DFT results

r2SCAN gives the I6Rb2Re(111) surface [Fm-3m] (film 13.0 angstroms in thickness) (remark: not the ground state) a theoretical band gap of 1.52 eV.
HSE12s gives Ru5W [P-62m] a theoretical band gap of 0.00 eV.
PBEsol predicts that a neutral zinc-on-scandium antisite (next to 4 Al, 3 Pd and 1 Zn) in Al2PdSc4Zn [R-3m] (supercell size: 32 atoms) has a density of states within about 0.4 eV of the Fermi level of 0.654 states/eV per atom.
r²SCAN+D3(BJ) gives AsHf2SiTe2 [P-4m2] a lattice constant a of 3.699 Å, a lattice constant c of 10.00 Å, a density of 8.676 g/cm³, a mean distance to the nearest neighbour of 2.775 Å and a mean spacing of the layers of 10.00 Å.
PBEsol predicts that Ca3In3Sn2 [Cmcm] (remark: without LO-TO splitting) has a top optical phonon of 176 cm-1.
rVV10 gives a neutral S vacancy (site 2 of 3) in WMo3S3Te5 [Pm] (24-atom cell) a theoretical gap between filled and empty levels of 0.195 eV.
r2SCAN gives a neutral Te-on-Cd antisite (site 3 of 3) in MgCd3Hg2Te6 [P3m1] (36-atom cell) a theoretical widest gap near the Fermi level of 0.354 eV and a theoretical gap between filled and empty levels of 0.354 eV.
r2SCAN predicts that a neutral vacancy on the silicon sublattice in Al4PtSi [P4/mmm] (supercell size: 24 atoms) has a mean outward shift of the defect site's first shell of neighbours of -0.096 Å and a largest shift of a host atom of 0.099 Å.
vdW-DF3-opt2 predicts that the BaInPtZn(11-20) surface [R3m] (film 6.7 angstroms in thickness) (remark: doubtful: it includes the strain energy of another functional's geometry) has a surface energy of 0.77 J/m2.
HISS+SOC predicts that the MoTa2Ti(010) surface [Immm] (film 9.2 angstroms in thickness) has a density of states within about 0.2 eV of the Fermi level of 0.644 states/eV per atom.
HISS gives the BGa4P5(11-20) surface [R3m] (film 7.4 angstroms in thickness) an electron affinity of 4.04 eV.
r2SCAN gives alpha-gadolinium sesquisulfide a largest spin moment on one atom of 6.765 μB.